| formula | space group | system | method | remark | change in the relaxed work of separation per Sb atom (its segregation energy from the crystal to the new surface, negative if it embrittles) [eV] | relative change in the relaxed work of separation (from the pure crystal's) [%] | relaxed work of separation (both faces together) [J/m²] |
|---|---|---|---|---|---|---|---|
| hexagonal aluminium nitride (AlN) | P63mc, no. 186 | cleavage through a sheet of Sb on N sites in the (10-10) plane, wurtzite, 1.62 Sb atoms/nm² (1 per 4 primitive surface cells), charge-neutral supercell, cleaved across an interlayer spacing of 1.79 Å, both faces terminated by Al and N | HSE06 on r2SCAN geometries | not checked against measurements; may depend on the slab's thickness | -6.67 | -37.0 | 2.94 |